Calculated properties

Calculations on ZrNiZnAl in F-43m with r2SCAN yield an ε′(633 nm) of 3.2 and an Im(ε) at 633 nm of 16.
With r2SCAN, we obtain for Ni2CuIn in I4/mmm an ε′(633 nm) of -5.4 and an Im(ε) at 633 nm of 13.
Calculations on MgIn4Sn in C2/c with r2SCAN yield an ε′(633 nm) of -40 and an Im(ε) at 633 nm of 21.
Calculations on Hf2Ni2Si3 in Cmcm with r2SCAN yield an ε′(633 nm) of 4.3 and an Im(ε) at 633 nm of 24.
With r2SCAN, we obtain for Sc4HfAl5 in P4/mmm an ε′(633 nm) of -0.87 and an Im(ε) at 633 nm of 18.
With r2SCAN, we obtain for Ba3Pd4Sn2 in C2/m an ε′(633 nm) of 0.57 and an Im(ε) at 633 nm of 12.
With r2SCAN, we obtain for YRhAg2 in P4/mmm an ε′(633 nm) of -1.4 and an Im(ε) at 633 nm of 27.
With r2SCAN, we obtain for Ca2Ni3Ge2 in Pmma an ε′(633 nm) of -4.0 and an Im(ε) at 633 nm of 14.